First-principles data

[r2SCAN meta-GGA] Cu3SbTe4 in Pmm2, atomic ordering with Amm2 symmetry (remark: doubtful: it includes the strain energy of another functional's geometry): energy of formation = 0.0 eV/atom
[EAM (force field)] Zr2TiCo3Cu6 in Fmmm, ε_biax = +0.8% in the (001) plane (remark: doubtful: it relaxed to a cell whose proportions differ from the given one's by over 8%): volume = 13 Å³/atom